First-principles data

Q: What does DD-PBE0 on HSE06 geometries give for C$_{Al}$ in alpha-aluminium oxide (charge 0, spin 1/2, about C3 symmetry, nucleus: Al with 6 O at 1.83 to 2.12 Å, 3.17 Å from the atom with the most spin, mean of 3 alike) (remark: the isotropic part lacks core polarization)?
A: The ²⁷Al isotropic hyperfine coupling constant is 12.6 MHz and the axial part b of the aluminum-27 hyperfine interaction (A∥ = A$_{iso}$ + 2b) is 1.41 MHz.